crystal, symmetry, case, functional, CQ(⁶⁹Ga) [MHz], ηQ, net unpaired spin inside the atomic Voronoi polyhedron [electrons], PAW-sphere s spin population of the atom [electrons], Np↑ − Np↓ in the atom's PAW sphere [electrons], d contribution to the site's PAW-sphere spin magnetisation [electrons]
wurtzite GaN, P63mc, "Mn on Ga's site next to Sc on Ga's site, charge 0, spin 2, about Cs symmetry, nucleus: Ga with 4 N at 1.94 to 1.95 Å, 3.28 Å from the atom with the most spin, mean of 2 alike", HSE06 hybrid DFT, 5.22, 0.55, 0.007, 0.002, 0.003, 0.002